First-principles data

Al1 B1 Cu2 S4 in I-4, tetragonal by r²SCAN -> hole Fröhlich polaron binding energy 31 meV, electron Fröhlich polaron binding energy 19 meV